Simulation summary

Q: What does r2SCAN+rVV10 give for the band of the Si-H stretch of SiH bonded to Ge and two Si (one mode per cell) at the reacting site after the step SiH2* → SiH* + H* (bridging neighbouring atoms of two dimers in one row (Si and Ge)) on otherwise unpassivated Si(001)-2×1 surface (cell area 2.4 nm²) (remark: not checked against measurements; this method's intensities are noisy on Si and Ge, and weak ones by twofold or more; the product may have lower forms)?
A: The absolute IR intensity A per cell (E-field perpendicular to the surface) is 3.5 km/mol.

Q: What does DFT (PBEsol) give for the band of the Si-O stretch of OH bonded to Si (mixed with the motion of the slab's own bonds; the lower in wavenumber of 2 such; one mode per cell) at the reacting site after the step O-H* + Hf(MeCp)2Me(OMe) → O-Hf(MeCp)2(OMe)* + CH4 on α-cristobalite SiO₂(101) slab bearing 4.9 single silanols (≡Si-OH) per square nanometer of surface (cell area 1.6 nm²) (remark: not checked against measurements; the product may have lower forms)?
A: The absolute IR intensity A per cell (E-field perpendicular to the surface) is 71 km/mol.

Task: estimate the r2SCAN+rVV10 result for the band of the skeletal bend at N bonded to two C and Hf (mixed with the skeletal bend at Hf bonded to four N and Si; one mode per cell) at the reacting site after the step Hf(NEtMe)4 → Hf(NEtMe)3* + NEtMe* on bare beta-Si₃N₄ (0001) (cell area 1.5 nm²) (remark: not checked against measurements; the product may have lower forms).
Answer: absolute IR intensity A per cell (E-field perpendicular to the surface) 0.2 km/mol

Task: estimate the r2SCAN+rVV10 result for the band of the O-H stretch of hydrogen-bonded OH bonded to two Al (the 3rd highest in wavenumber of 4 such; one mode per cell) at the reacting site before the step O-H* + O-MoF5* → (O)2MoF4* + HF (earlier: MoF6 binds at O-H and loses F as HF) on hydroxylated alpha-Al₂O₃ (0001) carrying 15.3 × 10¹⁴ bridging OH/cm² (cell area 1.4 nm²) (remark: not checked against measurements).
Answer: absolute IR intensity A per cell (E-field perpendicular to the surface) 7.0 km/mol